We ran r²SCAN on Sr on Al's site in GaAl3P4 (space group P-43m) (an ordered alloy) and found that its distance from the Sr atom to its nearest neighbour, P (charge +1) is 2.81 Å, its displacement of the Sr atom from the lattice site (charge +1) is 0.48 Å, its distance from the Sr atom to its nearest neighbour, P (charge 0) is 2.78 Å and its displacement of the Sr atom from the lattice site (charge 0) is 0.39 Å.